DFT results

Task: estimate the ωB97X-D3(BJ) result for the transition state of the gas-phase ligand exchange Cu(hfac)(cod) + AlH3 → CuH(cod) + AlH2(hfac) (singlet path, step 2 of 2; cod: 1,5-cyclooctadiene, hfac: hexafluoroacetylacetonate).
Answer: interatomic distance R(Cu-O) for the bond cleaved during the reaction 2.36 Å, Mayer bond order for the copper–oxygen bond that undergoes cleavage in the reaction 0.12, interatomic distance R(Al-H) for the bond cleaved during the reaction 1.71 Å, Mayer bond order for the aluminum–hydrogen bond that undergoes cleavage in the reaction 0.60, Cu-H bond distance (bond that forms during the reaction) 1.69 Å and Mayer bond order of the new Cu–H bond made by the reaction 0.36